DFT results

DFT-PBEsol gives ordered Sc0.5Al0.5N in R3m, #160 (-0.8% uniaxial strain along [1-100]) an average volume per atom of 12.3 A^3/atom.

r²SCAN+SOC predicts that AlCuTi2 in P3m1, #156 has a formation energy of -0.10 eV/atom.